1. amorphous form of InGaZnO4, In atom (bonded to 5 O; 3.35 Å from the defect) at interstitial H (charge -1; as a hydroxyl; nearest metals Ga at 2.4 Å, Zn at 2.7 Å, In at 2.7 Å, Ga at 2.9 Å and Ga at 3.0 Å): LAK on r²SCAN geometries (remark: such values missed their lab check, which had only other elements; a learned potential made the glass; metals trap two of the electrons, and in HSE06 such forms are almost never as stable as charge +1; includes a lasting rearrangement of the glass) nuclear quadrupole interaction constant C_Q(¹¹⁵In) 233 MHz